{"compound": "monoclinic HfO2", "system": "interstitial carbon, charge +1, spin 1/2, about C1 symmetry, nucleus: Hf with 7 O at 2.04 to 2.32 Å, 3.35 Å from the atom with the most spin", "method": "HSE06", "remark": "the isotropic part lacks core polarization", "¹⁷⁷Hf isotropic hyperfine parameter a_iso [MHz]": 15.1, "¹⁷⁷Hf dipolar HFC A_dip (A∥ = A_iso + 2A_dip) [MHz]": 1.16}